formula & system & method & remark & result \\
\hline
all-amorphous HfO2-on-InGaZnO4 stack & Ga vacancy with added 2 H (charge +2; spin moment 1 μB; 2.3 Å into the amorphous InGaZnO4 from the interface; nearest its centre are O at 1.7 Å, O at 2.0 Å and H at 2.3 Å) in a stack & PBEsol on HSE06 geometries & atoms' shifts narrowly missed their lab check; one small model of the interface; includes a wider rearrangement of the stack; atoms move off their sites & defect-induced ΔEB(O 1s) (initial state, one atom 2.9 Å from the defect center, 2nd highest of 3 distinct values there) 0.61 eV; initial-state O 1s BE shift due to the defect for the atom with the highest of 3 distinct values 2.9 Å from its center 0.80 eV; initial-state Zn 2p XPS shift produced by the defect at a single atomic site 2.9 Å from its center 0.18 eV; initial-state Zn 2p XPS shift produced by the defect at a single atomic site 3.0 Å from its center 0.67 eV; initial-state Ga 2p XPS shift produced by the defect at a single atomic site 3.3 Å from its center 0.27 eV; initial-state O 1s XPS shift produced by the defect at a single atomic site 3.9 Å from its center 0.94 eV \\
all-amorphous Al2O3-on-InGaZn4O7 stack & In on Al's site (charge 0; 0.9 Å into the amorphous Al2O3 from the interface; nearest its centre are In at 0.0 Å, O at 2.0 Å and O at 2.0 Å) in a stack & PBEsol on HSE06 geometries & atoms' shifts narrowly missed their lab check; one small model of the interface & initial-state O 1s XPS shift produced by the defect at a single atomic site 3.5 Å from its center -0.18 eV; initial-state Al 2p XPS shift produced by the defect at a single atomic site 3.6 Å from its center -0.08 eV \\